Calculated properties

crystal & symmetry & method & volume [Å³ per atom] \\
\hline
barium nickel oxide Ba3Ni2O5 & #129 & r²SCAN+U & 16 \\